Simulation summary

[r2SCAN ΔSCF on HSE06 geometries] SiO2 film on the Si(001) substrate in model 3, Si atom (bonded to 1 F at 1.61 Å and 3 Si at 2.33 to 2.35 Å; bonded to the added F; 1.0 Å into the Si from the interface) at a Si dangling bond (backed by three Si, a model of the Pb1 centre) with added F (charge 0; 0.2 Å into the Si from the interface) in a stack (remark: atoms' shifts narrowly missed their lab check; one small model of the interface; the frozen core made Si's shifts 12% too large in test molecules): silicon 2p core-electron binding energy relative to its average inside the Si with the defect absent = 1.07 eV
[PBEsol ΔSCF on r2SCAN geometries] diamond cubic Si (Fd-3m), Ga on Si's site, charge -1, atom: Si with 3 Si at 2.34 to 2.35 Å and 1 Ga at 2.38 Å, 2.4 Å from the defect (remark: such values missed their lab check; one k-point can split like atoms by about 0.3 eV; the frozen core may make Si's shifts 10 to 20% too large): Si 2p binding energy shift with respect to the pristine bulk = -0.65 eV